First-principles data

- BaSr2As4 (Fdd2): r²SCAN+rVV10 electron effective mass m* 0.53 m_0